Simulation summary

rhombohedral BaSc₂Pd₉ [R3̄m, rhombohedral] by r2SCAN => reflectance (450 nm) 55 %, reflectance (550 nm) 56 %, reflectance (633 nm) 60 %, reflectance (650 nm) 60 %
hexagonal YPt₆Ga₄ [P6̄m2, hexagonal] by r2SCAN => reflectance (450 nm) 48 %, reflectance (550 nm) 52 %, reflectance (633 nm) 55 %, reflectance (650 nm) 55 %
tetragonal GdRu₂Si₂ [I4/mmm, tetragonal] by r2SCAN => reflectance (450 nm) 39 %, reflectance (550 nm) 49 %, reflectance (633 nm) 46 %, reflectance (650 nm) 46 %
SrPd2Bi [R-3m] by r²SCAN+rVV10 => reflectance (450 nm) 31 %, reflectance (550 nm) 48 %, reflectance (633 nm) 55 %, reflectance (650 nm) 56 %
tetragonal Sc₂AgAu [P4/mmm, tetragonal] by r2SCAN => reflectance (450 nm) 34 %, reflectance (550 nm) 29 %, reflectance (633 nm) 47 %, reflectance (650 nm) 50 %
monoclinic Co₃RuSb₈ [P2/m, monoclinic] by r2SCAN => reflectance (450 nm) 55 %, reflectance (550 nm) 54 %, reflectance (633 nm) 50 %, reflectance (650 nm) 50 %
tetragonal BaAg₂Au₄ [I4/mmm, tetragonal] by r2SCAN => reflectance (450 nm) 52 %, reflectance (550 nm) 62 %, reflectance (633 nm) 62 %, reflectance (650 nm) 63 %
cubic Mg₂IrAu [Fm3̄m, cubic] by r2SCAN => reflectance (450 nm) 57 %, reflectance (550 nm) 64 %, reflectance (633 nm) 67 %, reflectance (650 nm) 68 %
tetragonal Mg₁₂AuIn₃ [P4/mmm, tetragonal] by r2SCAN => reflectance (450 nm) 80 %, reflectance (550 nm) 82 %, reflectance (633 nm) 85 %, reflectance (650 nm) 86 %
Y3Ru2Zn9 [Immm] by r2SCAN => reflectance (450 nm) 52 %, reflectance (550 nm) 61 %, reflectance (633 nm) 65 %, reflectance (650 nm) 65 %
monoclinic Sc₃CSe₂ [C2/m, monoclinic] by r2SCAN => reflectance (450 nm) 34 %, reflectance (550 nm) 35 %, reflectance (633 nm) 27 %, reflectance (650 nm) 26 %
trigonal Y₂Cu₆Zn [P3̄m1, trigonal] by r2SCAN => reflectance (450 nm) 54 %, reflectance (550 nm) 64 %, reflectance (633 nm) 71 %, reflectance (650 nm) 73 %
orthorhombic Hf₃B₃C [Cmcm, orthorhombic] by r2SCAN => reflectance (450 nm) 48 %, reflectance (550 nm) 47 %, reflectance (633 nm) 46 %, reflectance (650 nm) 46 %
tetragonal Ni₆GaAs [P4/mmm, tetragonal] by r2SCAN => reflectance (450 nm) 60 %, reflectance (550 nm) 67 %, reflectance (633 nm) 71 %, reflectance (650 nm) 71 %
Mg17Al12 [I-43m] by r2SCAN => reflectance (450 nm) 85 %, reflectance (550 nm) 85 %, reflectance (633 nm) 84 %, reflectance (650 nm) 84 %
orthorhombic Y₆GeS₄ [Cmcm, orthorhombic] by r2SCAN => reflectance (450 nm) 39 %, reflectance (550 nm) 38 %, reflectance (633 nm) 53 %, reflectance (650 nm) 54 %
rhombohedral Ca₂PtAl [R3m, rhombohedral] by r²SCAN+rVV10 => reflectance (450 nm) 53 %, reflectance (550 nm) 56 %, reflectance (633 nm) 63 %, reflectance (650 nm) 64 %
monoclinic Sr₆P₂ON [C2/m, monoclinic] by r²SCAN+rVV10 => reflectance (450 nm) 26 %, reflectance (550 nm) 18 %, reflectance (633 nm) 13 %, reflectance (650 nm) 12 %
orthorhombic Sc₆MgPt₅ [Immm, orthorhombic] by r2SCAN => reflectance (450 nm) 31 %, reflectance (550 nm) 42 %, reflectance (633 nm) 55 %, reflectance (650 nm) 57 %
tetragonal AgAu₂SiTe₄ [I4̄2m, tetragonal] by r²SCAN+rVV10 => reflectance (450 nm) 31 %, reflectance (550 nm) 28 %, reflectance (633 nm) 28 %, reflectance (650 nm) 28 %
orthorhombic RhPdAuSn [Pmmm, orthorhombic] by r2SCAN => reflectance (450 nm) 51 %, reflectance (550 nm) 54 %, reflectance (633 nm) 58 %, reflectance (650 nm) 59 %
L12 Mg₃In [Pm3̄m, cubic] by r2SCAN => reflectance (450 nm) 82 %, reflectance (550 nm) 80 %, reflectance (633 nm) 84 %, reflectance (650 nm) 84 %
V2ZnAl [P4/mmm] by r2SCAN => reflectance (450 nm) 59 %, reflectance (550 nm) 56 %, reflectance (633 nm) 54 %, reflectance (650 nm) 55 %
SrMg3Sn2 [C2/m] by r2SCAN => reflectance (450 nm) 58 %, reflectance (550 nm) 56 %, reflectance (633 nm) 55 %, reflectance (650 nm) 54 %